Computed values

1. Rh(111) on La2SiO5(100) (X1 oxyorthosilicate structure): r2SCAN+rVV10 (remark: this method failed a lab check: a work of adhesion's change between two substrates) ideal work of separation (W_sep) 1.18 J/m2, min(W_sep, 2γ_metal) 1.18 J/m2, equilibrium wetting angle θ_eq 124 °
2. CaS(100) [Fm3̄m]/RbTmS₂(0001) [R3̄m] heterointerface: r2SCAN+rVV10 with HSE06 band edges (remark: 4f levels left out) valence band offset E_v(film) − E_v(substrate) -2.99 eV, conduction band offset E_c(film) − E_c(substrate) -2.78 eV
3. Fm-3m CaS(100) on P4mm BaTiO3(100), fit 2: r2SCAN+rVV10 separation work 0.717 J/m2, shortest nearest-neighbor distance across the interface 2.40 angstrom, interfacial dipole -0.360 eV
4. TiSe₂(0001) [P3̄m1] contact to ZrO₂(101) [P4₂/nmc]: r2SCAN+rVV10 with HSE06 band edges (remark: this method failed a lab check: a barrier's change between two metals on one substrate) n-type barrier height 3.52 eV, p-type barrier height 2.17 eV
5. NaBr(100) [Fm3̄m]/LaAsTe(101) [Pnma] junction: r2SCAN+rVV10 separation work 0.479 J/m2, shortest nearest-neighbor distance across the interface 3.13 angstrom, interfacial dipole -0.0874 eV
6. AlPO₄(101̄0) [P3₁21]/HfZrO₄(102̄) [P2₁] [ferroelectric hafnia (210)] heterointerface: r2SCAN+rVV10 with HSE06 band edges valence band offset E_v(film) − E_v(substrate) -3.76 eV, conduction band offset E_c(film) − E_c(substrate) -1.64 eV
7. amorphous Si0.7Sr0.3O1.7 on GaN: r2SCAN with hybrid band edges (remark: a learned potential made the glass) VBO (barrier for holes) 1.64 eV
8. single-layer phosphorene in contact with NbS₂: r2SCAN+rVV10 unrelaxed separation energy per unit area 0.348 J/m2, height of the monolayer above the substrate surface 3.28 angstrom, work function Φ of the contact 6.26 eV, shift of the vacuum level caused by the 2D overlayer -0.952 eV
9. Y₃NiRh₂Al₃ (101̄0) (space group No. 189), spin-unpolarized: DFT-PBEsol surface energy γ 1.64 J/m2
10. Fd-3m Si(110) on Cmc21 Bi2SiO5(100), fit 4: r2SCAN+rVV10 shortest nearest-neighbor distance across the interface 1.64 angstrom, interfacial dipole -0.314 eV
11. GaN/AlₓGa₁₋ₓN (x = 0.8125) heterojunction, (0001) orientation, at the in-plane lattice constant of GaN: HSE06 + spin-orbit coupling conduction band offset E_c(second layer) − E_c(first layer) 1.02 eV, computed energy gap of the first layer 3.22 eV, computed energy gap of the second layer 4.67 eV
12. orthorhombic SrPbO₃, partner: Pt(111): DFT-r2SCAN r2SCAN work of adhesion to Pt(111) 1.55 J/m2, adhesion-to-cohesion ratio for contact with platinum (111) at the r²SCAN level 0.45, interfacial energy with Pt(111) (r2SCAN) 1.17 J/m2